First-principles data

Task: estimate the BEEF-vdW result for the hafnium zirconium molybdenum telluride HfZrMoTe6 [P3m1].
Answer: volume 29.9 Å³/atom

Q: What does LDA give for the In-Sn compound In2Sn [C2/m]?
A: The volume is 25.3 Å³/atom.